| Formula | Symmetry | expt. | Functional | Remark | Enthalpy of formation [eV/atom] |
|---|---|---|---|---|---|
| RhCuAg4 | Pmmm, no. 47 | - | SevenNet-0 (machine-learned potential) | - | 0.18 |
| InGaAlSb3 | C2221 | - | PET-OMAD-S+D3(BJ) (machine-learned potential) | - | -0.02 |
| Pd2CuSn | I4/mmm | - | TM | - | -0.48 |
| Mg2ZnCu2O5 | Imm2, no. 44 | - | hybrid DFT (HSE06) | - | -1.52 |
| CaNiO2 | Cmcm, no. 63 | - | DFT (r2SCAN) | doubtful | -2.10 |
| VCr3 | Fm-3m, no. 225 | - | hybrid DFT (HSE06) | doubtful: it includes the strain energy of another functional's geometry | 0.73 |
| NbRhCo4 | F-43m | - | DFT (PBEsol) | - | -0.16 |
| BaYF5 | P4/mmm | - | PET-MAD-S 1.6 (machine-learned potential) | - | -4.40 |
| InGa3PSbAs2 | Pmm2 | - | vdW-DF3-opt1 | - | -0.23 |
| GeBiTe2Se | C2, no. 5 | - | r²SCAN+D3(BJ) | - | -0.24 |
| Al5P3Sb2 | I-4m2, no. 119 | - | DFT (r2SCAN) | - | -0.49 |
| SiP | R3m | SiP (Cmc21): formation enthalpy -15 kcal/mol | DFT-LDA | doubtful: it includes the strain energy of another functional's geometry | -0.13 |
| K2HfH6 | P-62m, no. 189 | - | TM | - | -0.42 |
| NbIrTiAl | F-43m, no. 216 | - | RPA@PBEsol | not the ground state; doubtful: it includes the strain energy of another functional's geometry | -0.44 |
| YMo2B6 | P6/mmm, no. 191 | - | hybrid DFT (HSE06) | doubtful: it includes the strain energy of another functional's geometry | -0.42 |
| LaMgNi2Ga2 | P-3m1 | - | DFT (r2SCAN) | - | -0.49 |